When a silicon–nitrogen divacancy (VSi–VN) in beta-Si3N4 (P63/m, No. 176) (charge state -1, on the N site with 3 Si neighbors at 1.73 Å and the N site with 3 Si neighbors at 1.73–1.74 Å) is calculated with r²SCAN (remark: the vacancy's electrons may be shared out unevenly), the Bader charge of N (one atom 4.3 Å from the defect's centre) is -2.31 e, the Bader charge of N (one atom 5.0 Å from the defect's centre) is -2.32 e and the Bader charge of N (one atom 5.2 Å from the defect's centre) is -2.32 e.